First-principles data

formula & space group & case & functional & result & experimental value \\
\hline
orthorhombic Sn$_{2}$O$_{2}$F$_{9}$ & Immm & - & DFT-PBE & density 3.61 g/cm³; energy above competing phases -45 meV/atom; cohesive energy 3.63 eV/atom & - \\
trigonal HgB$_{2}$O$_{3}$F & P$\bar{3}$ & - & r2SCAN+rVV10 & net moment 0.00 μB/atom & - \\
monoclinic KGeOsO$_{5}$ & C2/c & - & DFT (r2SCAN) & density 6.07 g/cm³; energy above competing phases 44 meV/atom; cohesive energy 4.95 eV/atom & - \\
orthorhombic U$_{2}$O$_{5}$ & Pbam & - & r2SCAN+rVV10 & energy of formation -3.50 eV/atom & - \\
hexagonal GdC$_{6}$ & P6/mmm & - & DFT (r2SCAN) & bulk modulus 192 GPa & - \\
orthorhombic Sc$_{4}$B$_{3}$C$_{4}$ & Cmmm & - & DFT (r2SCAN) & calculated band gap 0.00 eV & - \\
rhombohedral KNpTe$_{2}$ & R$\bar{3}$m & - & DFT-PBE & net moment 1.00 μB/atom & - \\
cubic Sr$_{2}$CrVO$_{6}$ & Fm$\bar{3}$m & element: Cr & PBEsol+U+V & mean U by linear response 6.81 eV; mean V to the ligands by linear response 1.48 eV; d share of the valence-band top by PBEsol+U+V 8 % & - \\
Ba2MnTcO6 & P-3m1 & - & DFT (r2SCAN) & largest atomic moment 2.42 μB; magnetisation 0.00 T; lead of parallel spins over the best other order -261 meV per magnetic atom & - \\
orthorhombic CsAgCoTe$_{2}$ & Cccm & - & r2SCAN+rVV10 & largest atomic moment 2.21 μB; magnetisation 0.00 T; lead of parallel spins over the best other order -178 meV per magnetic atom & - \\
half-Heusler VCoSb & - & - & DFT (r2SCAN) & net moment 0.33 μB/atom & saturation moment per atom 0.06 μB (C1_b half-Heusler) \\
monoclinic ZnGaP$_{2}$N$_{5}$ & Cc & - & DFT (r2SCAN) & net moment 0.00 μB/atom & - \\